Within r²SCAN, an In atom (bonded to 5 O; to 6 O without the defect; 2.43 Å from the defect) at an O vacancy holding one H (charge -1; as H on metal; the missing O was bonded to 4 In; nearest metals In at 2.0 Å, In at 2.2 Å, In at 2.4 Å, In at 2.6 Å and Ga at 3.4 Å) in In-Ga-O in the amorphous phase (In:Ga at. ratio 2:1) (remark: such values missed their lab check, which had only other elements; a learned potential made the glass; it may ionize in a larger cell; metals trap two of the electrons, and in HSE06 such forms are almost never as stable as charge +1; includes a lasting rearrangement of the glass) is found to have a ¹¹⁵In quadrupolar coupling constant C_Q of 112 MHz and an EFG tensor asymmetry of 0.79.

Interstitial Ru in ordered Mg0.125Zn0.875Se (space group F-43m, No. 216) (ordered alloy, elemental reference states for all atomic chemical potentials) was studied in r²SCAN with HSE06 band edges (remark: a lower state may be missing; not checked against measurements), where its energy of defect formation with the Fermi level at the gap centre equals 3.25 eV and its lowest-formation-energy charge state at midgap equals 1 e.

Within DD-PBE0, H interstitial in amorphous In-Sc-O (In:Sc = 5:1) (site-averaged value) (remark: a learned potential made the glass; not checked against measurements; some of its traps are shallow in r2SCAN, and may ionise in a larger cell) is found to have a trap depth E_c − E_t (+/-) of -0.49 eV and a depth of the ε(+1/-1) transition level below the CBM, after any downhill hop at each charge of -0.50 eV.

Within r²SCAN+rVV10, the removal of one surface atom as SiCl(g) on 0.7 HCl nm⁻² on initially bare Si(111) with the (2×2) adatom–rest-atom reconstruction (1.53 nm² slab cell) (remark: not checked against measurements; a rebuilt layer, which a real surface needn't reach; an upper bound) is found to have an energy cost of removal at the easiest site found, with any ligands abstracted from the surface of 6.34 eV.